Crystal	Case	Theory	Remark	Result
cyclo[CH(SiI2)CHCHCHCH] on the Ni termination of δ-Ni2Si(100) (cell axes b < a < c)	-	r2SCAN+rVV10//rev-vdW-DF2	the same calculation in rev-vdW-DF2 missed its lab check	formation energy (against HI(g), SiH4(g), CH4(g) and H2(g)) 1.05 eV
adsorbed COOH on a molybdenum (110) surface already covered with 1.7 ethylbenzene molecules per square nanometer	1.75 nm² cell, PhEt: ethylbenzene	rev-vdW-DF2	this method missed its lab check on clean surfaces; the search may have missed a lower arrangement of the layer	formation energy (against H2O(g), CH4(g) and H2(g)) 0.42 eV
SiH3 adsorbed on Si-terminated NiSi2(111)	-	RPBE//rev-vdW-DF2	the same calculation in rev-vdW-DF2 missed its lab check	formation energy (against SiH4(g) and H2(g)) -0.29 eV
SiH3 on the (0001) surface of ruthenium	-	optB88-vdW//rev-vdW-DF2	the same calculation in rev-vdW-DF2 missed its lab check	formation energy (against SiH4(g) and H2(g)) -2.37 eV
CHCH(CH)O on the (211) surface of iridium	-	rev-vdW-DF2	this method missed its lab check	formation energy (against CH4(g), H2O(g) and H2(g)) 2.76 eV
interstitial fluorine in amorphous indium zinc oxide (In:Zn = 2:1)	site where it relaxes to a fluoride ion in charge state -1, F coordinated to two In atoms at 2.08 and 2.12 Å, EF at the CBM, relative to ½F2	r2SCAN	a learned potential made the glass; not checked against measurements; one site in one model	formation energy (charge -1) -3.26 eV
interstitial O in amorphous In-Ga oxide (In:Ga = 3:1)	at a site where it rests at charge 0 as a peroxide ion, with O bonded to Ga at 1.90 Å, In at 2.24 Å, In at 2.45 Å, and O bonded to In at 2.18 Å, In at 2.28 Å, Fermi level at the conduction band minimum, against ½O2	r2SCAN	a learned potential made the glass; not checked against measurements, and a related check on crystals missed; a single hole may be bound too weakly; one site in one model	formation energy (charge -1) 0.67 eV
F_O in amorphous In-Zn oxide (In:Zn = 1:3)	O site with initial bond lengths O–Zn 1.93, 1.96, 2.19 Å and O–In 2.17 Å, Fermi level at the CBM, chemical potentials from ½F2 and ½O2	DD-PBE0	a learned potential made the glass; not checked against measurements; one site in one model	formation energy (charge +1) -0.93 eV; formation energy (charge -1) 0.32 eV
Ta(HN(CH3)2)(N(CH3)2)3(NH) adsorbed on N-terminated ε-TaN(10-11)	-	optB88-vdW//rev-vdW-DF2	the same calculation in rev-vdW-DF2 missed its lab check	formation energy (against Ta(s), CH4(g), NH3(g) and H2(g)) 1.62 eV
Al/Co-terminated CoAl(110) with adsorbed CCCHCC	-	rev-vdW-DF2	this method missed its lab check	formation energy (against CH4(g) and H2(g)) 6.93 eV
water molecule taken up intact or as two OH groups by amorphous InGaZnO4 formed by cooling at 3 kelvin per picosecond	mean over sites beside voids, Fermi level at the conduction band minimum, against water vapour	DD-PBE0	a learned potential made the glass; not checked against measurements, and a related check on crystals missed; without dispersion	formation energy (charge 0, as two hydroxyls) -0.93 eV; formation energy (charge 0, as a whole molecule) -0.28 eV
CH2C(C)O on the (111) surface of rhodium	-	r2SCAN+rVV10//rev-vdW-DF2	the same calculation in rev-vdW-DF2 missed its lab check; the slab's lower magnetic state isn't used	formation energy (against CH4(g), H2O(g) and H2(g)) 3.99 eV